- the reaction Ir(C2H4)* → Ir* + C2H4* on Si-terminated IrSi(011) (axes b < a < c): harmonic transition-state theory on rev-vdW-DF2 (remark: this method missed its lab check on barriers) log10 of the forward rate coefficient in s⁻¹ at 200 °C -0.9, log10 of the forward rate coefficient in s⁻¹ at 300 °C 1.5, log10 of the forward rate coefficient in s⁻¹ at 400 °C 3.3, log10(k_rev/s⁻¹) at 300 °C, per site at unit coverages 7.9
- V_O–2F complex near the interface of a-HfO2 on a-In3GaZn2O8, 2.9 Å into the amorphous In3GaZn2O8 from interface 1: DFT (r2SCAN) (remark: one site in one model; includes a wider rearrangement of the stack; a lower structure may be missing; not checked against measurements) passivation energy gain relative to 2 free F atoms (positive = bound), for the Fermi level at E_V in a-In3GaZn2O8 6.64 eV, energy released on binding 2 free F atoms, for E_F at mid-gap of amorphous In3GaZn2O8 7.82 eV, −ΔE for the capture of 2 free F atoms, E_F at the CBM of a-In3GaZn2O8 9.00 eV